Task: estimate the r2SCAN+rVV10 result for NaLiGeSe₃ (Cmcm, No. 63).
Answer: electron mass parallel to the a-axis 0.13 m_0, electron effective mass along c 0.46 m_0 and m_e* along b 0.51 m_0

Q: What does r²SCAN give for Li2YPuO6 (R-3)?
A: The electron effective mass in the ab plane is 11 m_0 and the electron effective mass along c is 25 m_0.

Task: estimate the r²SCAN result for NaSmP₄O₁₂ (P2₁/c, No. 14).
Answer: m_e* along b 0.63 m_0 and effective electron mass m*_e (⊥ to that direction) 0.60 m_0

Task: estimate the r2SCAN+rVV10 result for C₇H₅I₂O₂Re (C2/m, No. 12).
Answer: electron mass 18° off the a-axis 1.5 m_0, m_e* (18° from c*) 5.8 m_0 and m_e* along b 15 m_0

Q: What does r²SCAN give for CaCuTi(PO₄)₃ (R3c, No. 161)?
A: The electron effective mass in the ab plane is 8.3 m_0 and the electron effective mass along c is 9.5 m_0.

Task: estimate the r2SCAN+rVV10 result for the thallium actinium chloride TlAcCl (R3̄m, No. 166).
Answer: electron effective mass in the ab plane 0.19 m_0 and electron effective mass along c 0.58 m_0

Task: estimate the r2SCAN+rVV10 result for the rubidium yttrium selenide RbYSe₂ (P6₃/mmc, No. 194).
Answer: electron effective mass in the ab plane 0.52 m_0 and electron effective mass along c 0.68 m_0

Task: estimate the r2SCAN+rVV10 result for the cesium indium bromide CsIn₄Br₅ (I4/mmm, No. 139).
Answer: electron effective mass in the ab plane 0.35 m_0 and electron effective mass along c 6.8 m_0